Computed values

When Ba2Pt3Zn6 in P-62m is calculated with r2SCAN, the PDOS(E_F) of barium 5d orbitals per eV per atom of Ba is 0.51, the PDOS(E_F) of platinum 5d orbitals per eV per atom of Pt is 0.17 and the PDOS(E_F) of zinc 3d orbitals per eV per atom of Zn is 0.006.